DFT results

Crystal, Case, Theory, Remark, Log10 of the uptake rate on Ru(0001) over that on SiOCH (150 °C)
"bare Ru(0001) versus methylated amorphous SiO2 (a model of SiOCH), with 2.8 Si-CH3 and 1.4 OH per nm²", "initial uptake of tricarbonyl(trimethylenemethane)ruthenium after the inhibitor trimethylamine (100 Pa; a layer with a one-molecule gap in each cell wherever it stays), precursor at 10 Pa", transition-state theory on r2SCAN+rVV10 (no better than guessing on published processes), "this method missed its lab check on sticking probabilities; first steps on ideal surfaces, not a film's selectivity; one patch of a glass that a learned potential made; the slab may have a lower form; this approach missed its lab check on selectivity; uptake on Ru(0001) is rough; uptake on SiOCH may be too low", 10.6